We ran SevenNet-0 (machine-learned potential) on trigonal Mo$_{4}$Cr$_{4}$CN$_{7}$ (#156) and found that its E$_{f}$ is -0.37 eV per atom.

Experimentally, FeB (Pnma) has a formation enthalpy of -71.13 kJ/mol, or -0.3686 eV/atom (298 K). We ran LDA on beta-FeB (remark: doubtful: it includes the strain energy of another functional's geometry) and found that its E$_{f}$ is -0.50 eV per atom.

When cubic YAl$_{3}$F$_{12}$ (#229) is calculated with PBEsol, the E$_{f}$ is -3.66 eV per atom.

We ran PET-MAD-S 1.6 (machine-learned potential) on Zr5GaSn3 (P63/mcm) and found that its E$_{f}$ is -0.74 eV per atom.